We ran r²SCAN on the H_i–H_i center in rhombohedral LaAlO3 (net charge +2 e) (remark: such values missed their lab check, which had only other elements) and found that its initial-state contribution to the La 3d XPS binding-energy shift from the pristine crystal, averaged over 2 atoms 2.2 Å from the defect centre is 0.11 eV, its initial-state contribution to the Al 2p XPS binding-energy shift from the pristine crystal, averaged over 2 atoms 2.7 Å from the defect centre is 0.46 eV and its initial-state contribution to the Al 2p XPS binding-energy shift from the pristine crystal, averaged over 2 atoms 2.8 Å from the defect centre is 0.48 eV.